At the r²SCAN level, Ba4CoFeN4 in P4/mmm, no. 123 shows a crystallographic density D_x of 4.24 g cm⁻³, an E_compound − E_competing phases of 200 meV/atom, a cohesive energy (E_coh) of 4.15 eV atom⁻¹ and a density of states at the Fermi level of 0.15 per eV per atom. According to r²SCAN, BaZrWN4 in C2/c, no. 15 has a crystallographic density D_x of 6.73 g cm⁻³, an E_compound − E_competing phases of -69 meV/atom and a cohesive energy (E_coh) of 6.24 eV atom⁻¹.